First-principles data

When the (001) Ti2ZnSb3 surface (P42/nmc, no. 137) is calculated with r2SCAN, the DFT-r2SCAN adsorption energy of atomic hydrogen is -0.07 eV, the CH3 adsorption energy (r2SCAN) is 0.64 eV and the r²SCAN adsorption energy difference ΔE_H − ΔE_CH3 is -0.71 eV.